Calculated properties

DFT (r2SCAN) run on intermetallic Ba₆Sr₂RhAu (Fm3̄m) finished: interband ε2 averaged over 800–2500 nm = 25